MoCl₄ + Si₂Cl₆ → Mo(SiCl₃)Cl₃ + SiCl₄ (silylation, gas phase) by ωB97M-V//ωB97X-D3(BJ) (remark: not checked against measurements) -> enthalpy of activation at 298 K (triplet pathway, from separated reactants) 174.5 kJ/mol
gas-phase oxidative-addition pathway from RuH₂(PF₃)₃ + Si₂H₆ to RuH₂(SiH₃)₂(PF₃)₃ by r2SCAN-D4//ωB97X-D3(BJ) (remark: the same calculation in ωB97M-V missed its lab check on activation energies) -> activation enthalpy ΔH‡ at 298 K for the singlet pathway from isolated reactants -21.1 kJ/mol
insertion reaction SiH₃N(CH₃)₂ + SiHCl → CH₃N(CH₃)SiH₂SiH₂Cl in the gas phase by CCSD(T)//ωB97X-D3(BJ) (remark: the same calculation in ωB97M-V missed its lab check on activation energies) -> activation enthalpy ΔH‡ at 298 K for the singlet pathway from isolated reactants -24.4 kJ/mol
gas-phase formation of W(OH)₂F₄ and HF from W(OH)F₅ and H₂O by protonolysis by CCSD(T)//ωB97X-D3(BJ) (remark: the same calculation in ωB97M-V missed its lab check on activation energies; its basis overbinds saddles with such heavy atoms, so the barrier is probably too low) -> activation enthalpy ΔH‡ at 298 K for the singlet pathway from isolated reactants 55.6 kJ/mol